Computed values

- HfMn2Si2 (I4/mmm): r2SCAN magnetic moment per atom 0.87 μB/atom
- ZnMn4S5 (Imm2): r2SCAN magnetic moment per atom 0.00 μB/atom
- Li5Cu9S9 (P3m1): PBEsol magnetic moment per atom 0.00 μB/atom
- Ti9V3Ga4 (R32): PBEsol magnetic moment per atom 0.00 μB/atom
- FeScAs2O8 (P2/m): r²SCAN+U magnetic moment per atom 0.00 μB/atom
- LiMnVO4F (P-1): r²SCAN+U magnetic moment per atom 0.00 μB/atom
- Ca4CoO5 (I4/m): r²SCAN+U+rVV10 magnetic moment per atom 0.00 μB/atom
- NaLaOsH6 (F-43m): r2SCAN magnetic moment per atom 0.00 μB/atom